Computed values

a (110)-oriented ZrAg₂In surface in P4mm, no. 99 (4.5 Å film) was studied in LDA (remark: doubtful: it includes the strain energy of another functional's geometry), where its surface energy equals 1.44 J/m².
Within PBEsol, Te substituting for P (3-fold site) in Sr3Ag2Zn2P4 in P-3m1 (1 in 12) is found to have a substitution energy of 0.54 eV.
Within HSE06, a neutral platinum-site vacancy in PtAs in P3̄m1, no. 164 (36-atom cell) is found to have a density of states within about 0.4 eV of the Fermi level of 0.348 states/eV per atom.
A (010) film of W4B3 (about 8 Å thick, with Cr for the outermost W) was studied in PBEsol, where its magnetic moment equals 0.37 μB per atom.
Hf₄Nb₃C₇ in C2/m, no. 12 was studied in PBEsol, where its volume equals 11.6 Å³ per atom.
Within PBEsol+SOC, Mn₂CoAl in P4mm, no. 99 is found to have a theoretical band gap of 0.00 eV.
Neutral interstitial tin in Mg₉InSn₂ in P4/mmm, no. 123 (24-atom cell, from the pure elements) was studied in PBEsol (remark: doubtful), where its formation energy equals 2.06 eV.
a (100)-oriented Zr₂Pt₂Ga surface in C2/c, no. 15 (4.4 Å film) was studied in r²SCAN+SOC, where its work function equals 3.62 eV.
In₅Ga₂As₂Sb₅ in R3m, no. 160 was studied in TM, where its density of states within about 0.4 eV of the Fermi level equals 0.060 states/eV per atom.
a (110)-oriented LaCu₂F₆ surface in C2/m, no. 12 (11.1 Å film) was studied in r²SCAN+D4, where its surface energy equals 0.42 J/m².
A neutral hafnium-site vacancy in HfTi₂C in Cmmm, no. 65 (36-atom cell) was studied in PBEsol, where its density of states within about 0.4 eV of the Fermi level equals 0.927 states/eV per atom.
Zr₈NbMoGa₆ in I4̄2m, no. 121 was studied in MACE-MPA-0 (machine-learned potential), where its shear modulus (Hill average) equals 57.34 GPa, its Young's modulus (Hill average) equals 146.2 GPa, its highest zone-centre vibration of the computed cell equals 213.6 cm⁻¹, its energy of mixing from Zr4NbGa3 and Zr4MoGa3 in the I4/mcm structure equals -6.121 meV/atom, its Poisson's ratio (Hill average) equals 0.275 and its longitudinal speed of sound in a polycrystal equals 5.026 km/s.
Within HSE06, Pt₄Ni₃Pd₃Cu₂ in I4/mmm, no. 139 (remark: doubtful) is found to have a formation energy of -0.16 eV per atom.
Within rVV10, Hf₃PtS₈ in P2/m, no. 10 (remark: without LO-TO splitting) is found to have a highest zone-center phonon of 330 cm⁻¹.
Within HSEsol, a (110)-oriented RuPdP surface in F4̄3m, no. 216 (9.8 Å film) is found to have a work function of 4.91 eV.
Within BEEF-vdW, neutral interstitial zinc in ZnIn₅Te₈ in C2, no. 5 (28-atom cell) (remark: doubtful: a reported test of magnetic order or of stability may not show what is said of it) is found to have a density of states within about 0.4 eV of the Fermi level of 0.146 states/eV per atom.